Computed values

When monoclinic ZrSn2SiGe4 in Pm, no. 6 is calculated with r²SCAN+rVV10, the E_f is 0.18 eV/atom. When In6PAs5 in Pm is calculated with LAK (remark: doubtful: it includes the strain energy of another functional's geometry), the E_f is -0.44 eV/atom. When tetragonal Mn2Cu2AsSb in P4mm, no. 99 is calculated with PET-OMat-S (machine-learned potential), the E_f is 0.07 eV/atom. When CoIr2Si6 in P-3m1 is calculated with DFT (PBE), the E_f is -0.39 eV/atom. We ran DFT (r2SCAN) on trigonal GaAlNAs in P3m1, no. 156 (remark: doubtful: it includes the strain energy of another functional's geometry) and found that its E_f is -0.42 eV/atom. When trigonal Sb5AsSe3Te3 in P3m1, no. 156 is calculated with DFT (LDA), the E_f is -0.11 eV/atom. When hexagonal AuCoMn2Ge2 in P-6m2, no. 187 is calculated with DFT (PBEsol) (remark: not the ground state), the E_f is 0.07 eV/atom. When Mo2SSe3 in P3m1 is calculated with MACE-MPA-0 (machine-learned potential) (remark: doubtful: it includes the strain energy of another functional's geometry), the E_f is -0.68 eV/atom. When hexagonal VSi2 is calculated with optB86b-vdW (remark: doubtful: it includes the strain energy of another functional's geometry), the E_f is -0.47 eV/atom. Measurements on it find a formation enthalpy of -30 kcal/mol, or -0.434 eV/atom (298 K). We ran TPSS on rhombohedral Mn2SeTe in R3m, no. 160 (remark: not the ground state; doubtful: it includes the strain energy of another functional's geometry) and found that its E_f is -0.21 eV/atom. We ran SevenNet-l3i5 (machine-learned potential) on rhombohedral CuCo in R-3m, no. 166 and found that its E_f is 0.12 eV/atom. We ran DFT (PBEsol) on cubic Sn2Sc in Fd-3m, no. 227 and found that its E_f is -0.05 eV/atom. When tetragonal ZnAg6Mg in P4/mmm, no. 123 is calculated with DFT (PBEsol), the E_f is -0.11 eV/atom. When Sr2CaMoO6 in Fm-3m is calculated with DFT (PBEsol), the E_f is -2.72 eV/atom. We ran DFT (r2SCAN) on trigonal Hf2ZrC3 in P-3m1, no. 164 (remark: doubtful: it includes the strain energy of another functional's geometry) and found that its E_f is -1.14 eV/atom. We ran DFT (LDA) on monoclinic LaPTe3 in P21/m, no. 11 and found that its E_f is -0.71 eV/atom.